First-principles data

monoclinic SrLa2Ag2Al7 (C2/m), neutral interstitial hydrogen, 36-atom simulation cell
functional: DFT-PBEsol
density of states within about 0.4 eV of the Fermi level: 0.419 states/eV per atom

monoclinic Pd3Si4 (C2/m)
functional: revTPSS
density of states within about 0.4 eV of the Fermi level: 0.330 states/eV per atom

tetragonal MgHfZr6 (P4/mmm), manganese-on-zirconium substitution (next to 4 Hf and 8 Zr), 1 out of 24
functional: DFT-PBEsol
density of states within about 0.4 eV of the Fermi level: 1.183 states/eV per atom
spin polarisation near the Fermi level: -0.56 %
largest spin moment on one atom: 3.442 μB

TaFeAs (P-62m)
functional: MGGAC
density of states within about 0.4 eV of the Fermi level: 0.611 states/eV per atom
spin polarisation near the Fermi level: -10.16 %
largest spin moment on one atom: 1.920 μB

trigonal Co2AlSi2 (P-3m1), arsenic-on-cobalt substitution, 1 out of 12
functional: HSEsol
density of states within about 0.4 eV of the Fermi level: 0.179 states/eV per atom

Co4Ni3 (P63/m), neutral Co vacancy (next to 9 Co and 3 Ni), 28-atom cell
functional: DFT-HSE06
remark: doubtful: the cells may be in different spin or electronic states, so their differences needn't come from the stated change
density of states within about 0.4 eV of the Fermi level: 0.267 states/eV per atom
spin polarisation near the Fermi level: -20.85 %
net spin moment of the cell: 38.52 μB
largest spin moment on one atom: 2.154 μB

rhombohedral Hf2Mn3Ge (R-3m)
functional: DFT-r2SCAN
density of states within about 0.4 eV of the Fermi level: 0.832 states/eV per atom
spin polarisation near the Fermi level: -39.10 %
largest spin moment on one atom: 3.138 μB

rhombohedral Ta2VFe3 (R-3m), zirconium-on-vanadium substitution, 1 out of 4
functional: DFT-PBEsol
density of states within about 0.4 eV of the Fermi level: 1.211 states/eV per atom
spin polarisation near the Fermi level: -10.84 %
net spin moment of the cell: 8.927 μB
largest spin moment on one atom: 0.845 μB

trigonal Nb4VC2N3 (P3m1)
functional: DFT-r2SCAN
density of states within about 0.4 eV of the Fermi level: 0.480 states/eV per atom

YbPd3 (Pm-3m)
functional: DFT (LDA)
density of states within about 0.4 eV of the Fermi level: 0.786 states/eV per atom

monoclinic Pt4S4Se3Te (Pm), chlorine-on-sulfur substitution (site 3 of 4), 1 out of 8
functional: HSE06+D3(BJ)
density of states within about 0.4 eV of the Fermi level: 0.185 states/eV per atom

tetragonal Rb2PdF5 (P4/mmm), bromine-on-fluorine substitution (6-fold site), 1 out of 20
functional: WC
density of states within about 0.4 eV of the Fermi level: 0.068 states/eV per atom

cubic WN (tungsten mononitride) (Pm-3m), neutral interstitial hydrogen, 48-atom simulation cell
functional: DFT-r2SCAN
density of states within about 0.4 eV of the Fermi level: 0.259 states/eV per atom

Ta2Ti3C5 (R-3m)
functional: DFT-r2SCAN
density of states within about 0.4 eV of the Fermi level: 0.250 states/eV per atom

cubic Nb (niobium) (Im-3m), substitutional barium dopant, doped with 3.12% barium
functional: DFT-r2SCAN
density of states within about 0.4 eV of the Fermi level: 1.308 states/eV per atom

monoclinic Nb5W2Mo5 (C2/m)
functional: DFT-r2SCAN
density of states within about 0.4 eV of the Fermi level: 0.585 states/eV per atom

L12 NbRu3, zirconium-on-niobium substitution, doped with 11.1% zirconium
functional: r2SCAN+D3(BJ)-ATM
density of states within about 0.4 eV of the Fermi level: 1.071 states/eV per atom

tetragonal Au4Al (I4/m), neutral antisite aluminum on the gold sublattice, 25-atom simulation cell
functional: DFT-PBEsol
density of states within about 0.4 eV of the Fermi level: 0.268 states/eV per atom

tetragonal Pd5SnSi (P4/mmm), aluminum-on-silicon substitution, 1 out of 4
functional: HSE12s
density of states within about 0.4 eV of the Fermi level: 0.182 states/eV per atom

tetragonal RuIr2NiAl4 (P4mm)
functional: HSE03
density of states within about 0.4 eV of the Fermi level: 0.171 states/eV per atom

triclinic HfZr9Ga6O2 (P1), far configuration
functional: optPBE-vdW
density of states within about 0.4 eV of the Fermi level: 0.617 states/eV per atom

Au2Ag7 (P-31m)
functional: DFT-HSE06
density of states within about 0.4 eV of the Fermi level: 0.217 states/eV per atom

Ti2IrCo2PtAl2 (P-4m2)
functional: HISS
density of states within about 0.4 eV of the Fermi level: 0.224 states/eV per atom
spin polarisation near the Fermi level: 99.80 %
largest spin moment on one atom: 1.782 μB

monoclinic Si8CGe7 (Pm)
functional: DFT (LDA)
density of states within about 0.4 eV of the Fermi level: 0.077 states/eV per atom

L12 Au3Cu, aluminum-on-copper substitution, 1 out of 8
functional: DFT-PBEsol
density of states within about 0.4 eV of the Fermi level: 0.305 states/eV per atom

tetragonal Ir5Sn7 (I4mm), cobalt-on-iridium substitution (9-fold site), 1 out of 15
functional: DFT-PBEsol
density of states within about 0.4 eV of the Fermi level: 0.395 states/eV per atom

tetragonal Sc2HfZr4Ti (P4/mmm), neutral antisite titanium on the scandium sublattice (next to 4 Ti and 8 Zr), 32-atom simulation cell
functional: DFT-PBEsol
density of states within about 0.4 eV of the Fermi level: 1.448 states/eV per atom

rhombohedral Ta5Nb2C7 (R-3m), vanadium-on-tantalum substitution (site 2 of 3), doped with 20% vanadium
functional: DFT-r2SCAN
density of states within about 0.4 eV of the Fermi level: 0.350 states/eV per atom

hexagonal BaPtZn (P63/mmc), rubidium-on-barium substitution, 1 out of 8
functional: vdW-DF3-opt1
remark: doubtful
density of states within about 0.4 eV of the Fermi level: 0.338 states/eV per atom

tetragonal TaPt4Zn3 (P4/mmm), gallium-on-zinc substitution (site 2 of 2), doped with 8.33% gallium
functional: DFT-HSE06
density of states within about 0.4 eV of the Fermi level: 0.257 states/eV per atom

rhombohedral Si2GeSn (R-3m), indium-on-silicon substitution (next to 1 Si and 3 Sn), 1 out of 16
functional: DFT-PBEsol
density of states within about 0.4 eV of the Fermi level: 0.110 states/eV per atom

triclinic CaLa2RhS4O2 (P-1)
functional: DFT-PBEsol
density of states within about 0.4 eV of the Fermi level: 0.370 states/eV per atom
highest zone-centre vibration of the computed cell: 490.9 cm⁻¹